{"formula": "Mo5W4(1 1 0) surface", "sg": "I4/mmm, No. 139", "case": "13.3 Å film", "xc": "r2SCAN+SOC", "specific surface energy [J/m^2]": 3.19}
{"formula": "Co2PrB2(1 0 1) surface", "sg": "I4/mmm, No. 139", "case": "9.9 Å film", "xc": "PET-OMat-S (machine-learned potential)", "specific surface energy [J/m^2]": 2.07}
{"formula": "PtFe3(0001) surface", "sg": "P63/mmc, No. 194", "case": "10.6 Å film", "xc": "PET-OMat-S (machine-learned potential)", "specific surface energy [J/m^2]": 1.92}
{"formula": "NiCoGe2(0 1 0) surface", "sg": "Pmn21, No. 31", "case": "5.3 Å film", "xc": "r²SCAN", "specific surface energy [J/m^2]": 2.29}
{"formula": "CoAsTe", "sg": "P213", "case": "(001) surface, 11.8 Å film", "xc": "SCAN+rVV10", "remark": "doubtful: it includes the strain energy of another functional's geometry", "specific surface energy [J/m^2]": 1.10}
{"formula": "Al5Ir6Zr(0 1 0) surface", "sg": "Cmmm, No. 65", "case": "18.8 Å film", "xc": "LDA", "remark": "doubtful: it includes the strain energy of another functional's geometry", "specific surface energy [J/m^2]": 2.67}
{"formula": "AlCu5AgPt(11-20) surface", "sg": "R3m, No. 160", "case": "4.2 Å film", "xc": "PET-OMat-S (machine-learned potential)", "specific surface energy [J/m^2]": 1.25}
{"formula": "Sn2GeSe3(11-20) surface", "sg": "P3m1, No. 156", "case": "4.1 Å film", "xc": "GGA-PBEsol", "specific surface energy [J/m^2]": 0.24}
{"formula": "CuAgSc4(1 1 0) surface", "sg": "P4/mmm, No. 123", "case": "9.1 Å film", "xc": "HSE06", "remark": "doubtful: it includes the strain energy of another functional's geometry", "specific surface energy [J/m^2]": 1.19}
{"formula": "Al3NiRh2Zr2Hf(0 1 0) surface", "sg": "Amm2, No. 38", "case": "6.1 Å film", "xc": "WC", "remark": "doubtful: it includes the strain energy of another functional's geometry", "specific surface energy [J/m^2]": 2.30}
{"formula": "Al6Cu2AgNi(0 1 0) surface", "sg": "Cm, No. 8", "case": "4.1 Å film", "xc": "r²SCAN", "specific surface energy [J/m^2]": 1.23}
{"formula": "IrHf4As(1 0 1) surface", "sg": "P4/mcc, No. 124", "case": "8.4 Å film", "xc": "MS-PBEl", "remark": "doubtful: it includes the strain energy of another functional's geometry", "specific surface energy [J/m^2]": 1.86}
{"formula": "SnAuPd4(1 0 0) surface", "sg": "C2/m, No. 12", "case": "16.7 Å film", "xc": "r²SCAN", "specific surface energy [J/m^2]": 1.48}
{"formula": "AlGaSrSe4(1 0 1) surface", "sg": "P4/nbm, No. 125", "case": "4.8 Å film", "xc": "PBEsol+D3", "remark": "doubtful: it includes the strain energy of another functional's geometry", "specific surface energy [J/m^2]": 0.50}
{"formula": "Al2GaCo3(1 1 0) surface", "sg": "P4/mmm, No. 123", "case": "8.0 Å film", "xc": "LDA", "remark": "doubtful: it includes the strain energy of another functional's geometry", "specific surface energy [J/m^2]": 2.33}
{"formula": "Nb2TaO6(0 0 1) surface", "sg": "P42/mnm, No. 136", "case": "4.4 Å film", "xc": "HSE06", "remark": "doubtful: it includes the strain energy of another functional's geometry", "specific surface energy [J/m^2]": 1.49}